When MgInSb [F4̄3m, cubic] is calculated with r²SCAN, the magnetic moment per atom is 0.00 Bohr magnetons per atom.